1. (001) Au6GaMg5 surface (Immm), slab thickness = 13.9 Å: MACE-MPA-0 (machine-learned potential) specific surface energy 0.7 J m⁻²
2. (100) CuRhScSi2 surface (I-4m2), slab thickness = 7.7 Å: PET-OMAD-S (machine-learned potential) specific surface energy 1.8 J m⁻²
3. (110) NbTaTi3 surface (C2/m), slab thickness = 9.6 Å: BEEF-vdW (remark: doubtful: it includes the strain energy of another functional's geometry) specific surface energy 2.1 J m⁻²
4. Bi3AsSe2 (C2/c), (010) surface, 20.7 Å film: r2SCAN specific surface energy 0.2 J m⁻²
5. Sc2ZrIn (I4/mmm), (100) surface, 8.8 Å film: BEEF-vdW specific surface energy 1.4 J m⁻²
6. (110) Au4BiPd4 surface (I4/mmm), slab thickness = 12.3 Å: PBEsol specific surface energy 1.4 J m⁻²
7. (101) Al2CaZn4 surface (I4/mmm), slab thickness = 4.1 Å: r2SCAN+D3(BJ)-ATM specific surface energy 1.1 J m⁻²
8. Ti3FeIr2 (P4/mmm), (101) surface, 14.0 Å film: LDA (remark: doubtful: it includes the strain energy of another functional's geometry) specific surface energy 2.9 J m⁻²
9. BaNi2Ge (R-3m), (11-20) surface, 8.2 Å film: MACE-MPA-0 (machine-learned potential) specific surface energy 0.9 J m⁻²
10. (100) BaGa3Pt surface (I4mm), slab thickness = 13.4 Å: optB88-vdW (remark: doubtful: it includes the strain energy of another functional's geometry) specific surface energy 0.9 J m⁻²
11. (110) Ag2InY3 surface (P4/mmm), slab thickness = 7.6 Å: SevenNet-l3i5 (machine-learned potential) specific surface energy 0.7 J m⁻²
12. SrIrCoB2 (I-4m2), (100) surface, 5.6 Å film: r2SCAN+rVV10 specific surface energy 2.3 J m⁻²
13. (010) Au4Ga2Y3 surface (C2/m), slab thickness = 4.5 Å: r2SCAN specific surface energy 1.3 J m⁻²
14. (010) Ag2F5H2 surface (Immm), slab thickness = 7.2 Å: HSE03 (remark: doubtful: it includes the strain energy of another functional's geometry) specific surface energy 0.1 J m⁻²
15. (110) Ba4InMg surface (P4/mmm), slab thickness = 9.0 Å: HSEsol+SOC (remark: doubtful: it includes the strain energy of another functional's geometry) specific surface energy 0.4 J m⁻²
16. (010) CdMgS2 surface (Cm), slab thickness = 6.1 Å: r2SCAN specific surface energy 0.6 J m⁻²